Computed values

- LiTl4F5 (lithium thallium fluoride) (I4/m): r²SCAN shifted to the HSE06 gap direct-transition absorption onset at α = 1 × 10⁴ cm⁻¹ 4.02 eV, theoretical absorption onset relative to the band gap 0.76 eV, direct-transition absorption onset at α = 10 × 10⁴ cm⁻¹ 4.14 eV, absorption coefficient at 589 nm from direct transitions 0.00 per μm, photovoltaic efficiency limit of a 0.5 μm film from direct optical transitions 0.1 %